Compound; Case; Theory; Remark; Change in adsorption energy relative to the clean surface (positive = weaker binding) [eV]
H2 adsorbed on Ru(10-15) precovered with 1.8 chd per nm²; 1.69 nm² cell, chd: 1,3-cyclohexadiene; rev-vdW-DF2; "this method missed its lab check on clean surfaces; an adsorbed state may be short-lived; it may split as it lands; the clean surface's cell may differ in width"; 0.06